r2SCAN shifted to the HSE06 gap gives Na2CoCuH6 (P-3m1) an index of refraction at 589 nm for light polarized perpendicular to the c-axis of 1.95 and a refractive index along the c axis at 589 nm of 2.84.

r2SCAN+U predicts that NiFeSi2O6 (C2/c) has an electron effective mass along [010] of 5.3 m_0, a me* at 24° from c of 22 m_0 and an electron effective mass at 8° from [101] of 42 m_0.